DFT results

formula & symmetry & case & theory & remark & quadrupolar coupling constant of ⁹¹Zr [MHz] & asymmetry parameter η & spin density integrated over the atom's Voronoi cell [electrons] & atomic s spin population ρ$_s$ (PAW sphere) [electrons] & p-projected spin magnetization within the atom's PAW sphere [electrons] & d-orbital spin population in the atom's PAW sphere [electrons] \\
\hline
monoclinic zirconium dioxide & P2$_1$/c & oxygen self-interstitial complexed with a hafnium-for-zirconium substitution, charge -1, spin 1/2, about C1 symmetry, nucleus: Zr with 8 O at 2.07 to 2.33 Å, 2.11 Å from the atom with the most spin & HSE & this charge is never the stable one & 25.4 & 0.18 & -0.018 & -0.004 & -0.001 & -0.014 \\